harmonic transition-state theory on rev-vdW-DF2 predicts that the reaction SiHF3* → SiHF2* + F* on Ir(100) (remark: this method missed its lab check on barriers; the path may rise further; it probably has a faster way to split; only an estimate, as no saddle converged; a reactant or product has no intact minimum; further bonds break past the saddle) has a base-10 logarithm of the per-site reverse rate constant in s⁻¹ at 300 °C and unit coverages of 12.5.